Calculated properties

With GGA-PBEsol, we obtain for trigonal Ga5InN6 in P3m1 (remark: doubtful) a mean electronic dielectric constant ε_∞ of 6.754 and a long-wavelength refractive index n_∞ averaged over polarisation directions of 2.599. With MACE-MPA-0 (machine-learned potential), we obtain for Ta2Cr3Mn in R-3m (on the lattice of Ta2V3Mn) (remark: without LO-TO splitting) a highest Γ-point phonon frequency of 284 cm-1.